DFT results

SnInAgCu (P3m1) was studied in revPBE, where its D(E) averaged from about 0.2 eV below to about 0.2 eV above E<sub>F</sub> equals 0.376 states/eV per atom and its mean Fermi velocity ⟨v<sub>F</sub>⟩ equals 9.708 10⁵ m/s.
Within r2SCAN, a sheet of PdTaNbSe6 (Cm) (1 layer) is found to have a D(E) averaged from about 0.2 eV below to about 0.2 eV above E<sub>F</sub> of 0.123 states/eV per atom.
Within PBEsol, the (111) surface plane of bcc elemental thallium (slab thickness = 9.2 Å) (remark: doubtful) is found to have a D(E) averaged from about 0.2 eV below to about 0.2 eV above E<sub>F</sub> of 0.259 states/eV per atom.
Within rev-vdW-DF2, a sheet of Janus PtSSe (P3m1) (5 layers) is found to have a D(E) averaged from about 0.2 eV below to about 0.2 eV above E<sub>F</sub> of 0.173 states/eV per atom.
A (110) surface slab of CuGa<sub>2</sub> (about 10 Å thick, with platinum in place of the outermost gallium) was studied in PBEsol, where its D(E) averaged from about 0.2 eV below to about 0.2 eV above E<sub>F</sub> equals 0.466 states/eV per atom.
Within r2SCAN, the (10-10) surface plane of ReNbSi (P-62m) (slab thickness = 11.9 Å) is found to have a D(E) averaged from about 0.2 eV below to about 0.2 eV above E<sub>F</sub> of 0.449 states/eV per atom.
Within PBE, the (11-20) surface of NbSiC2 (P3m1) (9.7 Å film) is found to have a D(E) averaged from about 0.2 eV below to about 0.2 eV above E<sub>F</sub> of 0.384 states/eV per atom.
The (11-20) surface of millerite (NiS) (R3m) (9.4 Å film) was studied in r2SCAN (remark: doubtful), where its D(E) averaged from about 0.2 eV below to about 0.2 eV above E<sub>F</sub> equals 0.364 states/eV per atom.